Computed values

gas-phase reaction BH2(SMe) → BH2 + SMe | a collision-limit estimate on ωB97M-V//PBE0-D3(BJ) (remark: not checked against measurements) | log10 of an upper bound on the high-pressure rate constant in s⁻¹ (200 °C): -33.8 | log10 of an upper bound on the high-pressure rate constant in s⁻¹ (300 °C): -24.7 | log10 of an upper bound on the high-pressure rate constant in s⁻¹ (400 °C): -18.3
gas-phase reaction GeH → Ge + H | a collision-limit estimate on PBE0-D3(BJ) (remark: not checked against measurements) | log10 of an upper bound on the high-pressure rate constant in s⁻¹ (200 °C): -14.4 | log10 of an upper bound on the high-pressure rate constant in s⁻¹ (300 °C): -9.3 | log10 of an upper bound on the high-pressure rate constant in s⁻¹ (400 °C): -5.7
gas-phase reaction [HfPh4]2 → 2 HfPh4 | a collision-limit estimate on r2SCAN-D4//PBE0-D3(BJ) (remark: not checked against measurements; at the collision or kT/h limit) | log10 of an upper bound on the high-pressure rate constant in s⁻¹ (200 °C): 13.0 | log10 of an upper bound on the high-pressure rate constant in s⁻¹ (300 °C): 13.1
gas-phase reaction GaMe2 → GaMe + Me | a collision-limit estimate on r2SCAN-D4//PBE0-D3(BJ) (remark: not checked against measurements) | log10 of an upper bound on the high-pressure rate constant in s⁻¹ (200 °C): 1.1 | log10 of an upper bound on the high-pressure rate constant in s⁻¹ (300 °C): 3.8 | log10 of an upper bound on the high-pressure rate constant in s⁻¹ (400 °C): 5.8
gas-phase reaction ZrMe(OMe)3 → Zr(OMe)3 + Me | a collision-limit estimate on PBE0-D3(BJ) (remark: not checked against measurements) | log10 of an upper bound on the high-pressure rate constant in s⁻¹ (200 °C): -13.2 | log10 of an upper bound on the high-pressure rate constant in s⁻¹ (300 °C): -7.6 | log10 of an upper bound on the high-pressure rate constant in s⁻¹ (400 °C): -3.7
the gas-phase reaction BiCl2(OtBu) → BiCl2 + OtBu | a collision-limit estimate on CCSD(T)//PBE0-D3(BJ) (remark: not checked against measurements) | log10 of an upper bound on the high-pressure rate constant in s⁻¹ (200 °C): -9.7 | log10 of an upper bound on the high-pressure rate constant in s⁻¹ (300 °C): -4.6 | log10 of an upper bound on the high-pressure rate constant in s⁻¹ (400 °C): -1.0
gas-phase reaction Ru(C6H6)(cod) → Ru(cod) + C6H6, cod: 1,5-cyclooctadiene | a collision-limit estimate on r2SCAN-D4//PBE0-D3(BJ) (remark: not checked against measurements) | log10 of an upper bound on the high-pressure rate constant in s⁻¹ (200 °C): -7.5 | log10 of an upper bound on the high-pressure rate constant in s⁻¹ (300 °C): -2.9 | log10 of an upper bound on the high-pressure rate constant in s⁻¹ (400 °C): 0.4
gas-phase reaction Bi(OH)3 → Bi(OH)2 + OH | a collision-limit estimate on r2SCAN-D4//PBE0-D3(BJ) (remark: not checked against measurements) | log10 of an upper bound on the high-pressure rate constant in s⁻¹ (200 °C): -17.6 | log10 of an upper bound on the high-pressure rate constant in s⁻¹ (300 °C): -11.3 | log10 of an upper bound on the high-pressure rate constant in s⁻¹ (400 °C): -7.0
gas-phase reaction ReO3(OH) → ReO3 + OH | a collision-limit estimate on CCSD(T)//PBE0-D3(BJ) (remark: not checked against measurements) | log10 of an upper bound on the high-pressure rate constant in s⁻¹ (200 °C): -30.3 | log10 of an upper bound on the high-pressure rate constant in s⁻¹ (300 °C): -21.9 | log10 of an upper bound on the high-pressure rate constant in s⁻¹ (400 °C): -16.1
gas-phase reaction Mo(NtBu)2Me2 → Mo(NtBu)2Me + Me | a collision-limit estimate on ωB97M-V//PBE0-D3(BJ) (remark: not checked against measurements) | log10 of an upper bound on the high-pressure rate constant in s⁻¹ (200 °C): -13.1 | log10 of an upper bound on the high-pressure rate constant in s⁻¹ (300 °C): -7.6 | log10 of an upper bound on the high-pressure rate constant in s⁻¹ (400 °C): -3.7
the gas-phase reaction RuF → Ru + F | a collision-limit estimate on ωB97M-V//PBE0-D3(BJ) (remark: not checked against measurements; unsure, as CCSD(T) disagrees; spin-orbit coupling is treated only roughly) | log10 of an upper bound on the high-pressure rate constant in s⁻¹ (200 °C): -31.8 | log10 of an upper bound on the high-pressure rate constant in s⁻¹ (300 °C): -23.5 | log10 of an upper bound on the high-pressure rate constant in s⁻¹ (400 °C): -17.7
gas-phase reaction NI3 → NI2 + I | a collision-limit estimate on ωB97M-V//PBE0-D3(BJ) (remark: not checked against measurements) | log10 of an upper bound on the high-pressure rate constant in s⁻¹ (200 °C): 6.9 | log10 of an upper bound on the high-pressure rate constant in s⁻¹ (300 °C): 8.6 | log10 of an upper bound on the high-pressure rate constant in s⁻¹ (400 °C): 9.8